CsRbK2O4 (space group C2); SCAN+rVV10; cell volume per atom 21.2 Å3/atom
MnTiSb (space group #129); MS0; cell volume per atom 17.0 Å3/atom
V2TiSb (space group #131); rev-vdW-DF2; cell volume per atom 15.8 Å3/atom
Al4InN2As3 (space group #160); r²SCAN; cell volume per atom 18.4 Å3/atom
Cu2CaSiS4 (space group #121); GGA-PBEsol; cell volume per atom 19.1 Å3/atom
Cd2Ge2PAs3 (space group #5); HSE06; cell volume per atom 24.6 Å3/atom
Pt3SnS4Se2Te2 (space group #8); r2SCAN+D3(BJ); cell volume per atom 22.4 Å3/atom
ScTiPtGa (space group P4mm); HSE06; cell volume per atom 16.6 Å3/atom